Computed values

At the DFT (PBEsol) level, Mg3Zn2S5 [#119] shows a formation energy from the elements of -1.16 eV/atom.